First-principles data

With rigid-ion Morse (force field), we obtain for TiZrBa2O6 in P4/mmm, no. 123 (+2.4% biaxial strain parallel to (001), zero out-of-plane strain) an energy relative to the unstrained cell of 18.39 meV/atom and a mean in-plane stress, positive in tension of 8.324 GPa.
With MACE-MPA-0+D3(BJ) (machine-learned potential), we obtain for AlInN2 in Cm, no. 8 (-3% axial strain in the [100] direction) an energy relative to the unstrained cell of 7.633 meV/atom and a uniaxial stress, positive in tension of -6.304 GPa.